Calculated properties

[HSE] diamond cubic Si, Sb_Si-V_Si associate, charge -2, spin 1/2, about D3d symmetry, nucleus: Si with 4 Si at 2.36 to 2.38 Å, 3.95 Å from the atom with the most spin, mean of 6 alike (remark: probably depends on the cell's size; sensitive to the k-mesh): site spin magnetisation (Voronoi-cell integration) = 0.011 electrons, s-projected spin magnetization within the atom's PAW sphere = 0.001 electrons, N_p↑ − N_p↓ in the atom's PAW sphere = 0.003 electrons, integrated d spin density inside the atomic PAW sphere = 0.001 electrons